First-principles data

* tetragonal Mg₂PtAg in P4/mmm: r2SCAN reflection dip wavelength λ_dip 500 nm, reflectance at the local minimum of the reflection spectrum 62 %
* Pd2PtAu in P4/mmm: r2SCAN mean atomic volume 15.6 Å^3/atom
* Ca5Pt3 in P63/mcm: r2SCAN ΔE_f -0.85 eV per atom
* trigonal Co₂GaGe₂ in P-3m1: r2SCAN orbital-resolved DOS at E_F for Co 3d (eV⁻¹ per Co atom) 0.51, orbital-resolved DOS at E_F for Ga 4s (eV⁻¹ per Ga atom) 0.020, orbital-resolved DOS at E_F for Ga 4p (eV⁻¹ per Ga atom) 0.11, orbital-resolved DOS at E_F for Ge 4s (eV⁻¹ per Ge atom) 0.024, orbital-resolved DOS at E_F for Ge 4p (eV⁻¹ per Ge atom) 0.10